Ni2SiP4O14 (C2/c, No. 15) by r²SCAN+U -> shear modulus G 53 GPa, Young modulus 130 GPa
TiBa2Si2O8 (P4bm, No. 100) by r²SCAN -> shear modulus G 41 GPa, Young modulus 106 GPa [experiment: shear modulus 42.1 GPa (fresnoite, 298 K, isotropic average, constant electric field)]
La2GeCl2 (P-3m1, No. 164) by r²SCAN+rVV10 -> shear modulus G 21 GPa, Young modulus 53 GPa
KSrCO3F (P-6m2, No. 187) by r²SCAN -> shear modulus G 24 GPa, Young modulus 62 GPa